First-principles data

Q: What does r²SCAN give for PrSF (space group P4/nmm) (temp. 600 K)?
A: The upper cut-off frequency enclosing 50% of the integrated spectral thermal conductivity κ(ω) for 100 nm grains is 78 cm^-1 and the upper cut-off frequency enclosing 90% of the integrated spectral thermal conductivity κ(ω) for 100 nm grains is 208 cm^-1.

Task: estimate the r²SCAN result for Sr3GeO5 (space group I4cm).
Answer: ν of the strongest IR band 302 cm^-1, intensity of the strongest IR band 1187 km/mol, summed IR intensity ΣI_IR 5104 km/mol and highest polar LO phonon frequency 825 cm^-1

Task: estimate the r²SCAN result for BiMgO(PO4) (space group P2_1/c) (temp. 300 K).
Answer: cutoff frequency for 50% of the phonon heat transport 44 cm^-1 and cutoff frequency for 90% of the phonon heat transport 183 cm^-1

Q: What does r2SCAN+U give for MgFe(CO3)2 (space group P-1)?
A: The mean onsite force constant of the magnesium atoms is 154 N/m, the mean onsite force constant of the iron atoms is 153 N/m, the mean onsite force constant of the carbon atoms is 909 N/m and the mean onsite force constant of the oxygen atoms is 410 N/m.

Q: What does r²SCAN give for Al4SnO7 (space group Pmn2_1) (temp. 600 K)?
A: The single-grain lattice thermal conductivity κl (a axis, 100 nm grain) is 2.5 W/m-K, the single-grain lattice thermal conductivity κl (b axis, 100 nm grain) is 3.2 W/m-K and the κL along c in a single 100 nm grain is 3.3 W/m-K.

Q: What does r²SCAN give for Pb2(BO3)F (space group P6_3/m)?
A: The optical dielectric constant is 3.95, the ionic permittivity is 14.6, the n is 1.99, the birefringence is 0.116, the reflectance R (hν < Eg) is 0.109 and the electronic contribution to the polarizability is 13.3 Å³ per formula unit.

Q: What does r2SCAN+rVV10 give for Cd2Zn2Te3Se (space group C2) (temp. 300 K)?
A: The cubic anharmonic force as a percentage of the harmonic force at classical thermal displacements is 23, the % of heat-carrying phonon scattering from 4ph processes is 18 and the percentage of lattice thermal conductivity from wave-like tunnelling is 2.

Q: What does r²SCAN give for Ca2ZnMoN4 (space group Pmn2_1) (remark: signs depend on the cell's orientation)?
A: The r33 is 1.89 pm/V, the r23 is -0.83 pm/V, the r42 is -0.51 pm/V, the r13 is -0.44 pm/V and the r51 is -0.38 pm/V.

Q: What does r2SCAN+rVV10 give for BAsO3 (space group P2_1/c)?
A: The B phonon band center is 892 cm^-1, the As phonon band center is 232 cm^-1 and the O phonon band center is 503 cm^-1.

Task: estimate the r²SCAN result for TiFeRuSi (space group F-43m).
Answer: Frohlich constant for electrons 0.236, electron polaron binding energy Ep 12 meV, e⁻ polaron eff. mass 0.57 m_0, hole polaron coupling constant (Froehlich alpha) 0.190, binding energy E_pol of a hole polaron 9.6 meV and hole-polaron mass m_pol 0.39 m_0

Task: estimate the r²SCAN result for CrO(SeO4) (space group P-1).
Answer: formation energy relative to the convex hull 55 meV per atom, cohesive energy (E_coh) 4.10 eV atom⁻¹ and D_calc 4.13 g/cc

Q: What does r²SCAN give for ZnAl4As4Se (space group R3m) (remark: without LO-TO splitting)?
A: The maximum zone-center phonon frequency (no LO-TO splitting) is 391 cm^-1.